SrNiO₃ (strontium nickel oxide) (space group Pbca) / r2SCAN+U / E_f: -1.87 eV/atom
Ta9Nb2Tl (space group P4/nmm), no spin / r2SCAN / E_f: 0.05 eV/atom
Ni₂H (nickel hydride) (space group Pbcn) / r2SCAN / E_f: 0.04 eV/atom; vs measured: NiH0.5 (alloy): formation enthalpy = -2.2 kJ/mol (298 K, calorimetry)
LiKSiB₃ (space group R3̄m) / r2SCAN+rVV10 / E_f: -0.17 eV/atom